Task: estimate the GGA-PBEsol result for monoclinic Al2Ga3InN4P2 (space group C2) (remark: doubtful: it relaxed to a cell whose proportions differ from the given one's by over 8%).
Answer: enthalpy of mixing ΔH_mix from the Imm2 end members Ga2AlN2P and In2AlN2P 8.836 meV atom⁻¹